{"formula": "amorphous HfO2 surface with an OH density of 6.7 nm⁻² and chemisorbed O-Ru(C6H6)(chd·H)* formed when Ru(C6H6)(chd) reacts at O-H* with H transferred to the chd ligand", "case": "reaction Ru(C6H6)(chd·H)* + H2 → RuH(C6H6)(chd·H)* + H* (with that H on an atom that held the fragment), supercell area 1.19 nm², p_gas = 10 Pa", "xc": "transition-state theory on optB88-vdW//r²SCAN+rVV10", "remark": "not checked against measurements; a barrierless path may exist; a lower path may exist; one patch of a glass that a learned potential made; with estimated vibrations", "log10 of the rate constant from the adsorbed state in s⁻¹ at 250 °C": -6.6}
{"formula": "Mo(110), with half a layer of O in threefold hollows (2×1)", "case": "reaction Hf(NMe2)4 → HfC6H18N3* + C2H6N* (Hf(NMe2)4 = tetrakis(dimethylamido)hafnium) at a full inhibitor layer of aniline (bound by aniline → C6H6N* + ½ H2; 3.9 per nm²), 1.82 nm² cell, gas at 10 Pa", "xc": "transition-state theory on optB88-vdW//r²SCAN+rVV10", "remark": "not checked against measurements; from a constrained structure, not a true saddle; the inhibitors move aside, over an unknown barrier; with estimated vibrations", "log10 of the rate constant from the adsorbed state in s⁻¹ at 250 °C": -37.4}
{"formula": "hydrogen-terminated 4H-SiC(0001) surface with one H bonded to each topmost Si", "case": "reaction Si-H* + Mo(PhEt)2 → Si-Mo(PhEt)(PhEt·H)* (Mo(PhEt)2 = bis(ethylbenzene)molybdenum), supercell area 0.98 nm², p_gas = 10 Pa", "xc": "transition-state theory on HSE06-D3(BJ)//r²SCAN+rVV10", "remark": "r2SCAN+rVV10 missed its lab check on sticking probabilities; a higher saddle may lie on the way; a lower path may exist; crowded by its periodic images; on the hexagonally stacked one of this polytype's two terraces; other bonds change too; with estimated vibrations", "log10 of the rate constant from the adsorbed state in s⁻¹ at 250 °C": -15.3}
{"formula": "dimerized (100) face of Si0.5Ge0.5 (2×1 reconstruction, every dimer atom singly H-terminated)", "case": "reaction Si-H* + MoOCl4 → Si-Cl* + MoHOCl3, supercell area 1.22 nm², p_gas = 10 Pa", "xc": "transition-state theory on rev-vdW-DF2//r²SCAN+rVV10", "remark": "this method missed its lab check on sticking probabilities; a higher saddle may lie on the way; a lower path may exist; an electron probably moves on adsorption; one random arrangement of the alloy", "log10 of the rate constant from the adsorbed state in s⁻¹ at 250 °C": 3.8}
{"formula": "amorphous SiO2 with 4.1 OH/nm²", "case": "reaction O-H* + Ru(tmm)(CO)3 → O-Ru(CO)3(tmm·H)* (Ru(tmm)(CO)3 = tricarbonyl(trimethylenemethane)ruthenium) at a full inhibitor layer of phenylphosphonic acid (bound by PhPO3H2 + OH* → PC6H6O3* + H2O; 3.4 per nm²), less one molecule per cell,, supercell area 1.45 nm², p_gas = 10 Pa", "xc": "transition-state theory on HSE06-D3(BJ)//r²SCAN+rVV10", "remark": "not checked against measurements; one patch of a glass that a learned potential made; the slab has a lower form; with estimated vibrations", "log10 of the rate constant from the adsorbed state in s⁻¹ at 250 °C": -3.4}
{"formula": "W (110), bare", "case": "reaction HfCp(OMe)3 → Hf(C5H5)(OMe)2* + OMe* (HfCp(OMe)3 = (cyclopentadienyl)trimethoxohafnium) at a full inhibitor layer of acetic acid (bound by AcOH → C2H3O2* + ½ H2; 7.4 per nm²), less one molecule per cell,, supercell area 1.48 nm², p_gas = 10 Pa", "xc": "transition-state theory on optB88-vdW//r²SCAN+rVV10", "remark": "not checked against measurements; from a constrained structure, not a true saddle; the inhibitors move aside, over an unknown barrier; with estimated vibrations", "log10 of the rate constant from the adsorbed state in s⁻¹ at 250 °C": -27.8}
{"formula": "Si(110), with one H on each top Si atom", "case": "reaction MoCl5 → MoCl4* + Cl* (opening one of the surface's Si-Si bonds), 1.25 nm² cell, gas at 10 Pa", "xc": "transition-state theory on rev-vdW-DF2//r²SCAN+rVV10", "remark": "this method missed its lab check on sticking probabilities; a higher saddle may lie on the way; a spin crossing wasn't calculated; other bonds change too; with estimated vibrations", "log10 of the rate constant from the adsorbed state in s⁻¹ at 250 °C": -0.8}
{"formula": "Cu (111), bare", "case": "reaction [C6H6N]* + AlHMe2 → Me* + [C6H6N]AlHMe (AlHMe2 = hydridodimethylaluminium) at a full inhibitor layer of aniline (bound by aniline → C6H6N* + ½ H2; 5.4 per nm²), supercell area 1.48 nm², p_gas = 10 Pa", "xc": "transition-state theory on optB88-vdW//r²SCAN+rVV10", "remark": "not checked against measurements; a lower path may exist; an inhibitor lifts off the surface, over an unknown barrier; from a constrained structure, not a true saddle; includes a rearrangement of the surface; its electronic state is in doubt; the top may be a constrained point on the way into the layer; with estimated vibrations", "log10 of the rate constant from the adsorbed state in s⁻¹ at 250 °C": -22.9}
{"formula": "a-Al2O3/O-Ru(EtCp)* with 7.2 OH nm⁻², formed via O-H* + Ru(EtCp)(NC4H4) → O-Ru(EtCp)* + pyrrole", "case": "reaction Ru(EtCp)* + H2 → RuH* + EtCpH, supercell area 1.11 nm², p_gas = 10 Pa", "xc": "transition-state theory on rev-vdW-DF2//r²SCAN+rVV10", "remark": "not checked against measurements; from a constrained structure, not a true saddle; one patch of a glass that a learned potential made; the precursor's own reaction is doubtful; the reference surface relaxed to a lower form; the slab has a lower form; with estimated vibrations", "log10 of the rate constant from the adsorbed state in s⁻¹ at 250 °C": 4.6}
{"formula": "hydroxylated m-ZrO2(-111) with 4.5 bridging OH/nm²", "case": "reaction Ru(acac)3 → RuC15H21O6* (in which its C bonds to the surface's O; Ru(acac)3 = tris(acetylacetonato)ruthenium), supercell area 1.33 nm², p_gas = 10 Pa", "xc": "transition-state theory on optB88-vdW//r²SCAN+rVV10", "remark": "r2SCAN+rVV10 missed its lab check on sticking probabilities; a lower, reacted state exists; crowded by its periodic images", "log10 of the rate constant from the adsorbed state in s⁻¹ at 250 °C": 6.1}
{"formula": "clean (100)-oriented TiN surface", "case": "reaction [C6H5N]H* + Ru(EtCp)(NC4H4) → [C6H5N]Ru(NC4H4)* + EtCpH (Ru(EtCp)(NC4H4) = (ethylcyclopentadienyl)(pyrrolyl)ruthenium) at a full inhibitor layer of aniline (bound by aniline → C6H6N* + ½ H2; 4.5 per nm²), less one molecule per cell,, supercell area 1.78 nm², p_gas = 10 Pa", "xc": "transition-state theory on rev-vdW-DF2//r²SCAN+rVV10", "remark": "not checked against measurements; from a constrained structure, not a true saddle; with estimated vibrations", "log10 of the rate constant from the adsorbed state in s⁻¹ at 250 °C": -17.4}
{"formula": "rutile SnO2(110), hydroxylated (terminal OH: 4.7 nm⁻², bridging OH: 4.7 nm⁻²)", "case": "reaction O-H* + MoO2Cl2 → O-MoOCl2(OH)*, supercell area 1.29 nm², p_gas = 10 Pa", "xc": "transition-state theory on rev-vdW-DF2//r²SCAN+rVV10", "remark": "this method missed its lab check on sticking probabilities; a lower path may exist; other bonds change too; sensitive to the slab's thickness; with estimated vibrations", "log10 of the rate constant from the adsorbed state in s⁻¹ at 250 °C": 9.0}
{"formula": "Ru (0001), bare", "case": "reaction Ru(tmm)(CO)3 → Ru(tmm)(CO)2* + CO* (Ru(tmm)(CO)3 = tricarbonyl(trimethylenemethane)ruthenium) at a full inhibitor layer of pinacolborane (bound by HBpin → BC6H12O2* + ½ H2; 2.5 per nm²), supercell area 1.57 nm², p_gas = 10 Pa", "xc": "transition-state theory on rev-vdW-DF2//r²SCAN+rVV10", "remark": "not checked against measurements; from a constrained structure, not a true saddle; the inhibitors move aside, over an unknown barrier; the top may be a constrained point on the way into the layer; with estimated vibrations", "log10 of the rate constant from the adsorbed state in s⁻¹ at 250 °C": -19.0}
{"formula": "clean (110)-oriented NiAl surface", "case": "reaction HfCp(NMe2)3 → Hf(C5H5)(NMe2)2* + NMe2* (HfCp(NMe2)3 = (cyclopentadienyl)tris(dimethylamido)hafnium), supercell area 0.92 nm², p_gas = 10 Pa", "xc": "transition-state theory on rev-vdW-DF2//r²SCAN+rVV10", "remark": "this method missed its lab check on sticking probabilities; crowded by its periodic images; the saddle may be that of another motion", "log10 of the rate constant from the adsorbed state in s⁻¹ at 250 °C": 8.2}
{"formula": "a-Si3N4 surface bearing 4.3 NH2 groups and 4.3 NH groups per nm²", "case": "reaction N-H* + Hf(NMe2)4 → N-Hf(NMe2)3* + HNMe2 (Hf(NMe2)4 = tetrakis(dimethylamido)hafnium) at a full inhibitor layer of 1,2-ethanedithiol (bound by ethanedithiol + NH2* → C2H5S2* + NH3; 3.4 per nm²), less one molecule per cell,, supercell area 1.16 nm², p_gas = 10 Pa", "xc": "transition-state theory on optB88-vdW//r²SCAN+rVV10", "remark": "not checked against measurements; its edge-sharing tetrahedra may be unusually reactive; one patch of a glass that a learned potential made; the reference layer relaxed to a lower form; the slab has a lower form; with estimated vibrations", "log10 of the rate constant from the adsorbed state in s⁻¹ at 250 °C": -10.1}